First-principles data

We ran r2SCAN on AgCr₄CuSe₈ in F4̄3m and found that its net magnetization is 0.43 T and its Fermi-level spin polarization is 49 %.
We ran r2SCAN+rVV10 on I₆KNa₂Np in R3 and found that its net magnetization is 0.11 T.
When IrNi₂S₄ in Imma is calculated with r2SCAN, the net magnetization is 0.053 T and the Fermi-level spin polarization is 2 %.
We ran r2SCAN+rVV10 on Ge₄Ni₁₇Se₄ in P4mm and found that its net magnetization is 0.005 T and its Fermi-level spin polarization is 2 %.